When GaLa4Zn3 (R-3m) is calculated with optB88-vdW, the density of electronic states g(E) within roughly 0.2 eV on either side of the Fermi level is 1.112 states/eV per atom.
When Ti4C (I41/amd) is calculated with DFT (PBEsol), the density of electronic states g(E) within roughly 0.2 eV on either side of the Fermi level is 1.129 states/eV per atom, the Voigt–Reuss–Hill shear modulus is 42.01 GPa, the Young's modulus E in the Hill approximation is 115.6 GPa, the c11 is 284.2 GPa, the c12 is 83.64 GPa and the c13 is 112.1 GPa.
When RuZr2 (P-3m1) is calculated with DFT (PBEsol), the density of electronic states g(E) within roughly 0.2 eV on either side of the Fermi level is 1.163 states/eV per atom, the Voigt–Reuss–Hill shear modulus is 33.56 GPa, the Young's modulus E in the Hill approximation is 93.79 GPa, the c11 is 183.2 GPa, the c12 is 133.7 GPa and the c13 is 135.8 GPa.
We ran DFT (r2SCAN) on Lu2Ni3Ru (R-3m) and found that its density of electronic states g(E) within roughly 0.2 eV on either side of the Fermi level is 0.908 states/eV per atom.